Calculated properties

compound & symmetry & theory & remark & atomic volume [Å^3/atom] \\
\hline
FeNiO2 & C2/m, no. 12 & CHGNet 0.3.0 (machine-learned potential) & doubtful: it relaxed to a cell whose proportions differ from the given one's by over 8% & 9.9 \\